FeIr8 (I4/mmm, tetragonal) was studied in r²SCAN, where its rms Fermi velocity equals 4.12 10⁵ m/s, its plasma frequency along the a axis equals 5.32 eV, its plasma frequency along the b axis equals 5.32 eV and its plasma frequency for light polarized along c equals 5.40 eV.
a (105)-oriented Ti2Cu surface (I4/mmm, tetragonal) was studied in r²SCAN, where its workfunction equals 3.95 eV.
Within r²SCAN, a (110)-oriented TiFe surface (Pm-3m, cubic) (remark: on (110), next to Fe and Ti) is found to have a r²SCAN co-adsorption energy of adjacent H2O fragments of -3.49 eV.
a (010)-oriented Pd13Te2 surface (P-1, triclinic) was studied in the study of adsorption in BEEF-vdW (on RPBE's structures), where its BEEF-vdW ensemble uncertainty in the H adsorption energy equals 0.09 eV, its BEEF-vdW ensemble uncertainty in the S adsorption energy equals 0.22 eV and its σ_BEEF-vdW(ΔE_ads(H) − ΔE_ads(S)) equals 0.18 eV.